Calculated properties

Task: estimate the HSE06 hybrid DFT result for AuGaSTe (space group I212121) (on the lattice of AgGaSTe).
Answer: calculated energy gap 0.62 eV

Q: What does r2SCAN meta-GGA give for CaHOF (space group R3m)?
A: The calculated energy gap is 5.48 eV.

Task: estimate the HSE06 hybrid DFT result for γ-CuBr (under 2 GPa pressure).
Answer: calculated energy gap 2.17 eV
When CuBr (F-43m) at ambient pressure is measured, the band gap is 3.08 eV (direct).

Q: What does HSE06+D3(BJ) give for GeSSe (space group P2$_{1}$/c)?
A: The calculated energy gap is 2.66 eV.

Q: What does DFT (PBEsol) give for Cs$_{2}$Ba$_{2}$BiSb (space group P$\bar{4}$m2)?
A: The calculated energy gap is 0.66 eV.

Q: What does HSE06 hybrid DFT give for NaScS2 (space group P-3m1)?
A: The calculated energy gap is 2.74 eV.

Task: estimate the DD-r2SCANH result for CsPb2F5 (space group I4/mmm) (+1.6% uniaxial strain along [100]).
Answer: calculated energy gap 6.43 eV

Task: estimate the SCAN result for TiCuPtAl (space group F$\bar{4}$3m).
Answer: calculated energy gap 0.00 eV

Q: What does HSE06 hybrid DFT give for fluorite-type SiO$_{2}$ (space group Fm$\bar{3}$m)?
A: The calculated energy gap is 3.59 eV.
In the lab, SiO2 (phase not stated) shows a band gap of 9.0 eV (indirect).

Task: estimate the vdW-DF-cx result for LaZrCo$_{2}$Ge$_{2}$ (space group P$\bar{3}$m1).
Answer: calculated energy gap 0.00 eV

Q: What does DFT (PBEsol) give for Sr$_{2}$MnSeO$_{6}$ (space group I4/m) (remark: not the ground state)?
A: The calculated energy gap is 0.37 eV.

Q: What does DFT-LDA give for HgMg$_{3}$STe$_{3}$ (space group P3m1)?
A: The calculated energy gap is 0.78 eV.

Task: estimate the r2SCAN meta-GGA result for TaNbCu2Si4 (space group P4mm).
Answer: calculated energy gap 0.00 eV

Task: estimate the r2SCANh result for LaLuCu2O2Se2 (space group P4mm) (-1% biaxial strain in the (100) plane).
Answer: calculated energy gap 2.16 eV

Task: estimate the HSE06 hybrid DFT result for K$_{2}$NbBiO$_{6}$ (space group Fm$\bar{3}$m).
Answer: calculated energy gap 1.88 eV

Task: estimate the r2SCAN meta-GGA result for LaSc$_{5}$O$_{9}$ (space group Cm).
Answer: calculated energy gap 3.59 eV

Q: What does WC give for BaAg2SnS2Se2 (space group C2) (+2% biaxial strain in the (001) plane)?
A: The calculated energy gap is 0.29 eV.

Q: What does HSE06 hybrid DFT give for wurtzite BeTe (space group P63mc) (+1.5% biaxial strain in the (11-20) plane)?
A: The calculated energy gap is 2.82 eV.
Measurements on unstrained BeTe (zinc blende, F-43m) find a band gap of 2.8 eV (300 K, indirect, optical reflection).

Task: estimate the DD-r2SCANH result for Zn3S2Te (space group Imm2).
Answer: calculated energy gap 2.39 eV

Task: estimate the GFN1-xTB (tight binding) result for TiPt$_{2}$S$_{2}$Se$_{4}$ (space group P3m1) (under biaxial strain of -1.5% in the (0001) plane) (remark: doubtful: it relaxed to a cell whose proportions differ from the given one's by over 8%).
Answer: calculated energy gap 0.00 eV

Q: What does HSEsol give for GaN (space group P4$_{2}$/mnm) (under 8 GPa pressure)?
A: The calculated energy gap is 3.38 eV.
In experiments on GaN (wurtzite, P63mc) at ambient pressure, the band gap is 3.39 eV (298 K).

Task: estimate the HSE06 hybrid DFT result for Ba$_{3}$InO (space group Pm$\bar{3}$m) (under biaxial strain of +2% in the (001) plane).
Answer: calculated energy gap 0.00 eV

Task: estimate the HSE06 hybrid DFT result for BaHfAs$_{2}$O$_{8}$ (space group C2/m).
Answer: calculated energy gap 6.13 eV

Task: estimate the HLE17 result for RbIrTe$_{2}$ (space group P$\bar{3}$m1).
Answer: calculated energy gap 1.14 eV